free-standing (001) slab of tetragonal (P42/nmc) HfO2 with 6 cation layers, indexed on a 3.6 × 3.6 × 5.2 Å cell, in-plane lattice relaxed, with areas as cut, bare; r2SCAN on r2SCAN+rVV10 geometries (remark: not checked against measurements); E(parent bulk) − E(monoclinic P21/c bulk): 147.5 meV per cation